Simulation summary

r²SCAN+rVV10 predicts that a reorganized amorphous Al₂O₃ surface with OH termination after HCl adsorption to a coverage of 0.9 nm⁻² (in-plane supercell area: 1.11 nm2) (remark: a rebuilt layer, which a real surface needn't reach; from a provisional projection; one patch of a glass that a learned potential made) has an average H–O ICOBI of added H atoms coordinated to 1 O of 0.69.